DFT results

Mo3Se2STe3, ultrathin sheet by rSCAN → mean electron mass 0.59 m_e